Calculated properties

According to PBEsol, LiHS (space group Pmc21, #26) has a longest H bond length in the first coordination shell of 1.359 angstrom.
According to PBEsol, Co2ZrSnH6 (space group Amm2) has a longest H bond length in the first coordination shell of 1.729 angstrom.
According to PBEsol, NaOH (space group Pbcm, #57) (biaxial ε_∥ = +0.75%, (010) plane) has a longest H bond length in the first coordination shell of 0.988 angstrom.
According to PBE, goethite (HFeO2) (biaxial ε_∥ = +2%, (010) plane) has a longest H bond length in the first coordination shell of 0.987 angstrom and a lattice strain Δd/d_0 of the (010) planes of -0.941 %.
According to PBEsol, HFeS2 (space group Cmcm, #63) (at a pressure of 3 GPa) (remark: doubtful) has a longest H bond length in the first coordination shell of 1.610 angstrom and a relative volume variation of -2.482 %.
At the PBEsol level, Li6S2HI (space group C2, #5) (biaxial ε_∥ = -3%, (001) plane) shows a longest H bond length in the first coordination shell of 1.821 angstrom and a lattice strain Δd/d_0 of the (001) planes of 3.359 %.
According to PBE, kieserite-type H2CoSeO5 (biaxial ε_∥ = -3%, (001) plane) has a longest H bond length in the first coordination shell of 1.004 angstrom and a lattice strain Δd/d_0 of the (001) planes of 2.110 %.
At the PBE+D3(BJ) level, NaBH8O7 (space group P-1, #2) (biaxial ε_∥ = -1%, (001) plane) shows a longest H bond length in the first coordination shell of 1.004 angstrom and a lattice strain Δd/d_0 of the (001) planes of 0.917 %.